DFT results

HSE06 (relaxed in HSE06) gives O interstitial in amorphous In-Ga-O (In:Ga = 1:2) (at a site where it rests at charge 0 as a peroxide ion, with O bonded to Ga at 1.82 Å, and O bonded to Ga at 1.81 Å, Ga at 2.22 Å) (remark: a learned potential made the glass; not checked against measurements, and a related check on crystals missed; one site in one model; includes a lasting rearrangement of the glass; a lower form of another sort isn't counted) a U_eff of -1.44 eV.